1. triclinic C16H16CuN2O10 (P-1, no. 2): HSE06 hybrid DFT max abs(m) in Cu atomic spheres 0.77 μB
2. tetragonal Ti3WNi2 (P4/mmm, no. 123): r2SCAN meta-GGA heat of formation -0.22 eV/atom
3. tetragonal Rh3ZnGa2 (P4/mmm, no. 123): r2SCAN meta-GGA unscreened Drude ħω_p 5.04 eV, minimum Drude plasma frequency over polarization directions 4.84 eV, energy of the lowest plasmon mode 19.49 eV, solar absorptance at zero transmittance 46 %, visible light transmission (VLT) through a 10 nm film 26 %, spectral width of the indefinite-permittivity range 0.00 eV
4. rhombohedral K2CeW3O12 (R-3m, no. 166): r2SCAN meta-GGA K 3p orbital occupancy per atom 6.0, normalized first moment of the occupied K 3p projected density of states about the VBM -12.15 eV, Ce 5d orbital occupancy per atom 1.4, normalized first moment of the occupied Ce 5d projected density of states about the VBM -2.72 eV, Ce 4f orbital occupancy per atom 0.9, normalized first moment of the occupied Ce 4f projected density of states about the VBM -1.25 eV
5. tetragonal AcFeCoB2 (I-4m2, no. 119): r2SCAN meta-GGA unscreened Drude ħω_p 2.49 eV, energy of the lowest plasmon mode 13.30 eV, solar absorptance at zero transmittance 52 %, visible light transmission (VLT) through a 10 nm film 33 %, spectral width of the indefinite-permittivity range 0.00 eV, mean ε2 over 800–2500 nm (interband only, no Drude term) 25
6. orthorhombic silver indium sulfide: r2SCAN meta-GGA electron density-of-states effective mass 0.14 m₀, effective conduction band density of states (300 K) 1.4e+18 per cm³, splitting between the lowest and second-lowest conduction bands 1.34 eV, hole eff. mass 1.1 m₀, density-of-states mass m_d* for holes 1.4 m₀, effective valence band density of states (300 K) 4e+19 per cm³
7. hexagonal Hf4ZnSnN2 (P-6m2, no. 187): r2SCAN meta-GGA plasma frequency 3.74 eV, square root of the mean-square Fermi velocity 5.58 ×10⁵ m/s, resistivity–mean free path product (ρλ) 20.5 ×10⁻¹⁶ Ω m², smallest principal plasma frequency 1.82 eV, maximum plasma energy ħω_p 4.39 eV, ρ_0λ along the best axis 15.1 ×10⁻¹⁶ Ω m²
8. hexagonal BaPd3Sn2 (P6mm, no. 183): r2SCAN meta-GGA heat of formation -0.66 eV/atom
9. tetragonal MgInGaS4 (I-4, no. 82): r2SCAN meta-GGA average volume of magnesium atoms by Bader partitioning 6.4 Å^3, average volume of indium atoms by Bader partitioning 18.9 Å^3, average volume of gallium atoms by Bader partitioning 12.6 Å^3, average volume of sulfur atoms by Bader partitioning 31.8 Å^3
10. Td-tantalum iridium telluride: r2SCAN+rVV10 plasma frequency 0.93 eV, square root of the mean-square Fermi velocity 2.48 ×10⁵ m/s, resistivity–mean free path product (ρλ) 157 ×10⁻¹⁶ Ω m², smallest principal plasma frequency 0.38 eV, maximum plasma energy ħω_p 1.43 eV, ρ_0λ along the best axis 71.2 ×10⁻¹⁶ Ω m²
11. orthorhombic BaPtBi3 (Pmn21, no. 31): r2SCAN+rVV10 volume-normalized absorption cross section of a small nanosphere in water (400–700 nm) 16 μm²/μm³, volume-normalized absorption cross section of a small nanosphere in water (700–1350 nm) 6.0 μm²/μm³
12. tetragonal LaCeCu2O2Te2 (P4mm, no. 99): r2SCAN shifted to the HSE06 gap calculated offset of the absorption onset above the band gap 0.02 eV, absorption threshold for vertical transitions at α = 10 μm⁻¹ 3.52 eV, α_dir(589 nm) 0.00 per μm, ideal solar cell efficiency for a 0.5 μm thick absorber with direct absorption only 12.8 %
13. HfRhCuSn (F-43m): r2SCAN meta-GGA unscreened Drude ħω_p 1.68 eV, energy of the lowest plasmon mode 14.31 eV, threshold photon energy ħω_ib for interband absorption 0.95 eV, solar absorptance at zero transmittance 48 %, visible light transmission (VLT) through a 10 nm film 26 %, mean ε2 over 800–2500 nm (interband only, no Drude term) 18
14. tetragonal CaHfPd2 (P4/mmm, no. 123): r2SCAN meta-GGA orbital-resolved DOS at E_F for Ca 3d (eV⁻¹ per Ca atom) 0.45, orbital-resolved DOS at E_F for Hf 5d (eV⁻¹ per Hf atom) 0.89, orbital-resolved DOS at E_F for Pd 4d (eV⁻¹ per Pd atom) 0.16
15. tetragonal TiSnO3: r2SCAN shifted to the HSE06 gap ordinary index n_o at 589 nm (E ⊥ c) 2.46, index of refraction along c at a wavelength of 589 nm 2.56
16. hexagonal Co6NiAs4 (P-6m2, no. 187): r2SCAN meta-GGA net spin moment 0.21 μB per atom